Calculated properties

CoTeO4 (space group P21/c, no. 14)
functional: DFT-r2SCAN
highest magnetic moment on any atom: 2.57 μB
saturation magnetic polarisation J_s: 0.00 T
energy of the lowest non-ferromagnetic order relative to the ferromagnetic state: -24 meV per magnetic atom

Na2S5 (sodium pentasulfide) (space group Pnma, no. 62)
functional: DFT-HSE06
calculated minimum direct band gap: 2.37 eV
density ρ: 1.94 g/cc
formation energy ΔE_cp relative to the most competing phases: 44 meV per atom
experiment: density = 2.08 g/cm³

Sr5As2S2 (space group Cmcm)
functional: DFT-r2SCAN
volume: 32 Å³/atom

Fe4CoF15 (space group P21/m, no. 11)
functional: r2SCAN+U
net magnetization: 0.0 μB per atom

Nb4Si (space group P4bm, no. 100)
functional: DFT-r2SCAN
net magnetization: 0.0 μB per atom

GeTc2O6 (space group P42/mnm)
functional: DFT-HSE06
net magnetization: 0.0 μB per atom

BeMgSe2 (space group P4/nmm, no. 129)
functional: r2SCAN+rVV10
volume: 22 Å³/atom

BiAu2Pd5Ca2 (space group P4/mbm, no. 127)
functional: DFT-r2SCAN
volume: 19 Å³/atom

Cr5B (space group Cmcm), compare: mixture
functional: BEEF-vdW
BEEF-vdW formation energy: -0.146 eV per atom
BEEF-vdW ensemble standard deviation of the formation energy: 0.046 eV per atom
ensemble uncertainty of the reaction energy for formation from the competing phases: 10 meV per atom
ensemble probability of stability against decomposition into its competing phases: 0.00 %

Re3MoC2(0001) slab (space group P-6m2, no. 187)
functional: DFT-r2SCAN
γ_surf: 3.6 J/m2

RhVGe (space group Pnma, no. 62)
functional: DFT-r2SCAN
highest magnetic moment on any atom: 1.93 μB
saturation magnetic polarisation J_s: 0.00 T
magnitude of the spin polarisation P at the Fermi energy: 0.00 %
energy of the lowest non-ferromagnetic order relative to the ferromagnetic state: -103 meV per magnetic atom

Ni3(PO4)2 (nickel phosphate) (space group R-3m, no. 166)
functional: r2SCAN+U
E_f: -1.9 eV per atom

In5Cs9Si7O26 (space group R3, no. 146)
functional: r2SCANh
volume: 18 Å³/atom

CaBiFeO4 (space group I4mm)
functional: r2SCAN+U
volume: 13 Å³/atom

NiGeWO6 (space group P321, no. 150)
functional: r2SCAN+U
E_f: -1.8 eV per atom

TiY2O5 (space group C2/m, no. 12)
functional: DFT-r2SCAN
calculated electronic band gap: 3.2 eV

SnMo6S8 (space group R-3)
functional: the RPA on formation and cohesion (on r2SCAN's orbitals)
remark: from white Sn
energy of formation from the elements within the RPA: -0.71 eV per atom

RhPdSn (space group Pnma), (201) surface
functional: DFT-r2SCAN
E_vac − E_F: 4.6 eV

V2AgO5 (space group Pnma, no. 62)
functional: r2SCAN+U
calculated minimum direct band gap: 1.10 eV

Cr6Ti3Zr3Ge5Si(10-13) slab (space group P-62m, no. 189)
functional: DFT-r2SCAN
γ_surf: 2.1 J/m2

TiTe3 (titanium tritelluride) (space group P21/m, no. 11), (001) facet
functional: r2SCAN+rVV10
E_vac − E_F: 4.8 eV

La2MnRh4B4 (space group Fmmm), double counting: fixed, bands: r2scan, kelvin: 600
functional: r2SCAN+DMFT at 600 K with a fixed double counting
proportion of states on the magnetic ions at the poorer edge of the DMFT band gap, defined as 0 if the gap is absent or set by a broad band: 0.00 %

Be13Si3B6C2 (space group P1)
functional: DFT-HSE06
calculated electronic band gap: 0.5 eV

Sc3LaO6 (space group P63/m, no. 176)
functional: DFT-r2SCAN
E_f: -3.8 eV per atom